{"compound": "polar orthorhombic (Pca21) HfO₂", "system": "stress-free, uniform polarization reversal with the polar and spacer layers swapping roles", "method": "HSE06 on r²SCAN+rVV10 geometries", "remark": "not checked against measurements; may be too low, as this method's own top may lie elsewhere; another path to the same state is lower", "energy barrier to polarisation reversal, ΔEb [meV per formula unit]": 49.1}
{"compound": "polar orthorhombic (Pca21) ZrO2 with Mg on 3.12% of the cation sites and compensating vacancies on 1.56% of the O sites", "system": "(001) film at 0% biaxial strain, one quasi-random Zr31MgO63 cell, lowest unconstrained path found for polarization reversal in 32 formula units", "method": "r²SCAN+rVV10", "remark": "not checked against measurements; the path passes a structure below both polar states", "energy barrier to polarisation reversal, ΔEb [meV per formula unit]": 29.9}